gaseous TaCl2(OMe), name: dichloro(methoxo)tantalum / binary-encounter-Bethe (BEB) theory on Hartree-Fock orbitals with an ωB97M-V threshold (remark: not checked against measurements; Hartree-Fock's electronic state may differ from DFT's; spin-contaminated) / ionization rate constant K_iz for Maxwellian electrons at T_e = 2 eV: 9.4e-16 m³/s / ionization rate constant K_iz for Maxwellian electrons at T_e = 3 eV: 5e-15 m³/s / ionization rate constant K_iz for Maxwellian electrons at T_e = 5 eV: 2.5e-14 m³/s / ionization rate constant K_iz for Maxwellian electrons at T_e = 10 eV: 1.1e-13 m³/s